First-principles data

DFT (LDA) predicts that t-phase HfO2 (P42/nmc) with 3.12% Ba (cation-site basis) and 1.56% compensating O vacancies (O-site basis) (clamped to the polar phase's (001) plane at +2% biaxial strain, in its own lowest orientation, one quasi-random Hf31BaO63 cell) (remark: not checked against measurements; the tetragonal cell is distorted, and is tetragonal only on average) has a shortest edge length of the pseudo-cubic unit cell of 4.993 Å, an intermediate axis length of the pseudocubic unit cell of 5.078 Å and a longest edge of the pseudocubic cell of 5.306 Å.
DFT-PBEsol gives tetragonal (P42/nmc) HfO2 with La on 6.25% of the cation sites, Y on 6.25% of the cation sites and compensating vacancies on 3.12% of the O sites (stress-free, one quasi-random Hf28La2Y2O62 cell) (remark: not checked against measurements; the tetragonal cell is distorted, and is tetragonal only on average) a shortest edge length of the pseudo-cubic unit cell of 5.112 Å, an intermediate axis length of the pseudocubic unit cell of 5.113 Å and a longest edge of the pseudocubic cell of 5.154 Å.
DFT-PBEsol predicts that t-phase Hf0.5Zr0.5O2 (P42/nmc) with 3.12% Mg (cation-site basis) and 1.56% compensating O vacancies (O-site basis) (clamped to the polar phase's (111) plane at +1% biaxial strain, in its own lowest orientation, one quasi-random Zr16Hf15MgO63 cell) (remark: not checked against measurements; the tetragonal cell is distorted, and is tetragonal only on average) has a shortest edge length of the pseudo-cubic unit cell of 5.063 Å, an intermediate axis length of the pseudocubic unit cell of 5.082 Å and a longest edge of the pseudocubic cell of 5.174 Å.
DFT-PBEsol predicts that tetragonal (P42/nmc) Hf0.5Zr0.5O2 doped with 9.38 at.% Si (cation basis) (stress-free, one quasi-random Zr15Hf14Si3O64 cell) (remark: not checked against measurements; the tetragonal cell is distorted, and is tetragonal only on average) has a shortest edge length of the pseudo-cubic unit cell of 5.023 Å, an intermediate axis length of the pseudocubic unit cell of 5.026 Å and a longest edge of the pseudocubic cell of 5.221 Å.
r²SCAN+rVV10 gives non-polar orthorhombic (Pbcn) HfO2 with N on 3.12% of the anion sites and compensating vacancies on 1.56% of the O sites (stress-free, Hf32O61N2 cell) (remark: not checked against measurements) a shortest edge length of the pseudo-cubic unit cell of 4.920 Å, an intermediate axis length of the pseudocubic unit cell of 5.205 Å and a longest edge of the pseudocubic cell of 5.693 Å.
DFT (LDA) gives Hf0.5Zr0.5O2 with the monoclinic P21/c structure and 6.25% cationic substitution by Ce (clamped to the polar phase's (111) plane at +3% biaxial strain, in its own lowest orientation, one quasi-random Hf15Zr15Ce2O64 cell) (remark: not checked against measurements) a shortest edge length of the pseudo-cubic unit cell of 4.958 Å, an intermediate axis length of the pseudocubic unit cell of 5.106 Å and a longest edge of the pseudocubic cell of 5.325 Å.
r²SCAN+rVV10 predicts that Gd,Ce-codoped t-ZrO2 (P42/nmc) with 6.25% Gd and 3.12% Ce on the cation sublattice and 1.56% of O sites vacant for charge compensation (stress-free, one quasi-random Zr29Gd2CeO63 cell) (remark: not checked against measurements) has a shortest edge length of the pseudo-cubic unit cell of 5.118 Å, an intermediate axis length of the pseudocubic unit cell of 5.128 Å and a longest edge of the pseudocubic cell of 5.188 Å.
DFT-PBEsol gives Pca2₁ ZrO2 with 3.12% Mg on cation sites, compensated by vacancies on 1.56% of O sites (clamped to the polar phase's (001) plane at -1% biaxial strain, in its own lowest orientation, one quasi-random Zr31MgO63 cell) (remark: not checked against measurements) a shortest edge length of the pseudo-cubic unit cell of 4.998 Å, an intermediate axis length of the pseudocubic unit cell of 5.115 Å and a longest edge of the pseudocubic cell of 5.195 Å.